Computed values

crystal; symmetry; case; theory; remark; result
GaIn3P3Sb; Cm, monoclinic; -; PET-OMat-S (machine-learned potential); -; lowest q = 0 optical phonon frequency ν_opt (minus sign if imaginary) 34.99 cm⁻¹
Ti10PbSi; C2/m, monoclinic; -; SevenNet-0 (machine-learned potential); doubtful: it relaxed to a cell whose proportions differ from the given one's by over 8%; lowest q = 0 optical phonon frequency ν_opt (minus sign if imaginary) 70.21 cm⁻¹
FeAl; Imma, orthorhombic; at 6 GPa; DFT-HSE06; doubtful: the cells may differ in a second way, such as a distortion that only some of them made, so their differences needn't come from the stated change; lowest q = 0 optical phonon frequency ν_opt (minus sign if imaginary) 129.3 cm⁻¹
Pd2CuSn4; R-3m, rhombohedral; -; DFT-PBEsol; -; lowest q = 0 optical phonon frequency ν_opt (minus sign if imaginary) 52.96 cm⁻¹
MgAl2Se4; I-42m, tetragonal; -; DFT-PBEsol; -; "lowest q = 0 optical phonon frequency ν_opt (minus sign if imaginary) 85.44 cm⁻¹; direction-averaged optical dielectric constant 5.754; average κ_L at 300 K 9.592 W m⁻¹ K⁻¹; lattice thermal conductivity κ_⊥ (normal to c) at 300 K 11.80 W m⁻¹ K⁻¹; lattice thermal conductivity parallel to c (300 K) 5.170 W m⁻¹ K⁻¹; orientation-averaged phonon thermal conductivity at 300 K for isotopically pure material 10.03 W m⁻¹ K⁻¹"
Ta2P; P-62m, hexagonal; -; PET-OMat-S (machine-learned potential); -; lowest q = 0 optical phonon frequency ν_opt (minus sign if imaginary) -65.40 cm⁻¹
L12 TaRh3; -; -; optB88-vdW; -; lowest q = 0 optical phonon frequency ν_opt (minus sign if imaginary) 120.1 cm⁻¹
BeCu2GeSe4; I-42m; -; DFT-PBEsol; -; "lowest q = 0 optical phonon frequency ν_opt (minus sign if imaginary) 71.82 cm⁻¹; average κ_L at 300 K 9.484 W m⁻¹ K⁻¹; lattice thermal conductivity κ_⊥ (normal to c) at 300 K 10.11 W m⁻¹ K⁻¹; lattice thermal conductivity parallel to c (300 K) 8.233 W m⁻¹ K⁻¹; orientation-averaged phonon thermal conductivity at 300 K for isotopically pure material 9.722 W m⁻¹ K⁻¹"